DFT results

When SnSi₂ (I-4m2) (keeping the GeSi₂ lattice) is calculated with PBEsol, the N(E) within ~0.2 eV of EF is 0.041 states/eV per atom.
When CaGaO (P4/nmm) (keeping the CaGaN lattice) is calculated with PBEsol, the N(E) within ~0.2 eV of EF is 0.268 states/eV per atom, the polarization-averaged intraband plasma energy is 6.867 eV, the in-plane Drude plasma frequency is 8.094 eV, the bare c-axis plasma frequency ωp,c is 3.226 eV, the ρ0λ averaged over transport directions is 12.13 10⁻¹⁶ Ω m² and the basal-plane ρλ is 9.409 10⁻¹⁶ Ω m².
When rock-salt NbC (Fm-3m) is calculated with r2SCAN, the N(E) within ~0.2 eV of EF is 0.352 states/eV per atom, the average electron speed at the Fermi level is 8.495 10⁵ m/s, the polarization-averaged intraband plasma energy is 7.633 eV and the ρ0λ averaged over transport directions is 7.217 10⁻¹⁶ Ω m².
When CrB-type CaSi (under biaxial strain of +1.6% in the (001) plane, other dimensions fixed) is calculated with PBEsol, the N(E) within ~0.2 eV of EF is 0.471 states/eV per atom, the average electron speed at the Fermi level is 3.743 10⁵ m/s, the polarization-averaged intraband plasma energy is 3.002 eV, the ρ0λ averaged over transport directions is 24.80 10⁻¹⁶ Ω m², the energy relative to the unstrained structure is 4.678 meV per atom and the mean in-plane stress σ∥ (positive = tensile) is 1.965 GPa.
When face-centered cubic Au (at a pressure of 6 GPa) is calculated with r2SCAN, the N(E) within ~0.2 eV of EF is 0.265 states/eV per atom and the average electron speed at the Fermi level is 14.41 10⁵ m/s.
When CsCl-type TaMo is calculated with PBEsol+SOC, the N(E) within ~0.2 eV of EF is 0.560 states/eV per atom.
We ran PBEsol on VWCO (R3m) and found that its N(E) within ~0.2 eV of EF is 0.521 states/eV per atom, its average electron speed at the Fermi level is 4.016 10⁵ m/s, its polarization-averaged intraband plasma energy is 4.896 eV, its in-plane Drude plasma frequency is 5.852 eV, its bare c-axis plasma frequency ωp,c is 1.845 eV and its ρ0λ averaged over transport directions is 9.859 10⁻¹⁶ Ω m².
When TaNbC₂ (R-3m) is calculated with LDA, the N(E) within ~0.2 eV of EF is 0.332 states/eV per atom and the average electron speed at the Fermi level is 7.737 10⁵ m/s.
When LaSe (Fm-3m) (keeping the LaSb lattice) is calculated with PBEsol, the N(E) within ~0.2 eV of EF is 0.846 states/eV per atom, the average electron speed at the Fermi level is 5.011 10⁵ m/s, the Voigt–Reuss–Hill shear modulus is 20.73 GPa, the VRH Young's modulus is 48.61 GPa, the C11 is 60.83 GPa and the C12 is 6.67 GPa.
We ran PBEsol on SnCu₂ (I4/mmm) and found that its N(E) within ~0.2 eV of EF is 0.260 states/eV per atom, its average electron speed at the Fermi level is 11.13 10⁵ m/s, its Voigt–Reuss–Hill shear modulus is 25.19 GPa, its VRH Young's modulus is 70.28 GPa, its C11 is 114.4 GPa and its C12 is 104.4 GPa.
We ran PBEsol on B11 TiAg and found that its N(E) within ~0.2 eV of EF is 0.466 states/eV per atom, its polarization-averaged intraband plasma energy is 4.356 eV, its in-plane Drude plasma frequency is 4.712 eV, its bare c-axis plasma frequency ωp,c is 3.538 eV, its ρ0λ averaged over transport directions is 17.22 10⁻¹⁶ Ω m² and its basal-plane ρλ is 16.38 10⁻¹⁶ Ω m².
When Pd (Fm-3m) is calculated with PBEsol, the N(E) within ~0.2 eV of EF is 2.138 states/eV per atom, the average electron speed at the Fermi level is 2.968 10⁵ m/s, the polarization-averaged intraband plasma energy is 7.458 eV and the ρ0λ averaged over transport directions is 4.086 10⁻¹⁶ Ω m². Measurements on Pd (Fm-3m) find a plasma energy of 6.5 eV (crystalline, Drude fit).